crystal & space group & system & method & remark & wavenumber of the lowest-lying optical phonon at the Brillouin zone centre (negative if imaginary) [cm-1] \\
\hline
Fe$_3$Co$_4$Sn$_2$ & P$\bar{3}$m1 & - & SevenNet-l3i5 (machine-learned potential) & - & 51.79 \\
nickeline (NiAs) & P63/mmc & -1.5% biaxial strain in the (10-10) plane & r2SCAN & - & 112.8 \\
PtAgRu$_6$ & P2/m & - & PBEsol & - & 71.47 \\
BeAg2TiTe4 & Ama2 & - & PET-MAD-S 1.6 (machine-learned potential) & - & 23.45 \\
C$_6$Cl$_4$O$_2$ & P2$_1$/c & - & rVV10 & - & 19.15 \\
Au$_2$AgCu$_2$In & P$\bar{6}$m2 & - & SevenNet-l3i5 (machine-learned potential) & - & -39.92 \\
RuNi3Al4 & P4/mmm & - & PBEsol & - & 156.1 \\
LuZr$_8$ & P6/mmm & - & MACE-MPA-0 (machine-learned potential) & - & 59.89 \\
Cr$_2$Ni$_2$AgAu$_3$ & Fmmm & - & MACE-MPA-0 (machine-learned potential) & - & 30.35 \\
W$_3$Pt$_2$ & P6$_3$/mmc & - & SevenNet-0 (machine-learned potential) & - & 41.76 \\
SmNiSi & I4$_1$md & - & MACE-MPA-0 (machine-learned potential) & - & 70.34 \\
HfFeCd$_4$ & F$\bar{4}$3m & - & PBEsol & not the ground state & -44.88 \\
Ag$_2$LiSbSe$_4$ & I$\bar{4}$2m & - & r2SCAN & - & 27.23 \\
Ba$_2$BiH & P4/nmm & - & PET-OMat-S (machine-learned potential) & - & 38.07 \\
Al2CS & R-3m & - & PET-MAD-S 1.6 (machine-learned potential) & - & 106.9 \\
MoPt$_5$ & P4/mmm & - & r2SCAN & - & 46.85 \\
Sc$_2$Cu$_2$Sn & P4/mbm & - & PET-MAD-S 1.6 (machine-learned potential) & - & 86.91 \\
ordered In$_{0.75}$Ga$_{0.25}$P & Amm2 & +2.25% isotropic strain within the (001) plane & r2SCAN & - & 56.01 \\
AgW$_3$ & Fm$\bar{3}$m & lattice parameters set to FeW$_3$ values & PET-OMat-S (machine-learned potential) & - & 133.4 \\
delafossite copper indium oxide & R$\bar{3}$m & -1.5% uniaxial strain parallel to [1$\bar{1}$00] & SevenNet-l3i5+D3(BJ) (machine-learned potential) & - & 119.8 \\
NbRu$_2$Al & P4/mmm & - & PBEsol & - & 157.0 \\
V$_5$Tl & Cmmm & - & PET-MAD-S 1.6 (machine-learned potential) & - & 87.16 \\
HfTi$_2$Zn$_3$ & P4/mmm & - & SOGGA11 & - & 98.91 \\
Ag$_2$CuSnS$_4$ & I$\bar{4}$2m & - & PET-OMat-S (machine-learned potential) & - & 55.27 \\
In3GaPSb3 & Pm & - & PET-MAD-S 1.6 (machine-learned potential) & - & 42.61 \\
Sc$_2$Cu$_9$Ga & P4/mmm & - & PBEsol & - & 55.73 \\
MgAgAlSe$_3$ & Cm & - & PBEsol & - & 34.63 \\
Cs$_2$PdF$_3$Cl & Amm2 & - & PET-MAD-S 1.6 (machine-learned potential) & - & 54.35 \\
Si$_2$CP$_4$ & Aea2 & - & PET-OMat-S (machine-learned potential) & - & 65.32 \\
Ca$_2$ScBiO$_6$ & R$\bar{3}$ & - & MACE-MPA-0 (machine-learned potential) & - & 63.80 \\
MgSn$_3$ & Pm$\bar{3}$m & lattice parameters set to LaSn$_3$ values & MACE-MPA-0 (machine-learned potential) & - & 19.39 \\
TaWCo6 & I4mm & - & SevenNet-0 (machine-learned potential) & - & 87.13 \\